First-principles data

Within r2SCAN, a regular Si-Si bond near the Si(001)/SiO2 interface (nitrided SiO2) (1.2 Å into the Si from interface 1, total charge 0, reaction: Si-Si + H2 → Si-H + H-Si) (remark: one path at one site in one model; only H's modes are counted; not checked against measurements) is found to have a ΔZPE of the forward barrier for H of -0.007 eV, a ZPE correction to the forward barrier (D) of -0.005 eV, a ZPVE correction to the reverse reaction barrier with H of -0.099 eV, a ΔE_ZPE,rev (D) of -0.070 eV, a zero-point energy correction to the reaction energy, with hydrogen of 0.092 eV and a zero-point energy correction to the reaction energy, with deuterium of 0.065 eV.
Within r2SCAN, a Si dangling bond (backed by two C and one N) near the interface of nitrided SiO2 on 4H-SiC(11-20) (0.6 Å into the 4H-SiC from interface 1, total charge 0, reaction: Si• + HCl → Si-Cl + H) (remark: one path at one site in one model; the start is hardly a minimum; the reactants have a lower arrangement; the products have a lower arrangement; only H's modes are counted; not checked against measurements) is found to have a ΔZPE of the forward barrier for H of -0.025 eV, a ZPE correction to the forward barrier (D) of -0.017 eV, a ZPVE correction to the reverse reaction barrier with H of 0.090 eV, a ΔE_ZPE,rev (D) of 0.064 eV, a zero-point energy correction to the reaction energy, with hydrogen of -0.115 eV and a zero-point energy correction to the reaction energy, with deuterium of -0.081 eV.